NaAlO₂ (sodium aluminum dioxide) [I4̄2d, no. 122] | r2SCAN+rVV10 | E_rel (α-NaFeO₂ type) -6 meV atom⁻¹
LiAlO2 [I-42d] | r2SCAN+rVV10 | E_rel (α-NaFeO₂ type) -47 meV atom⁻¹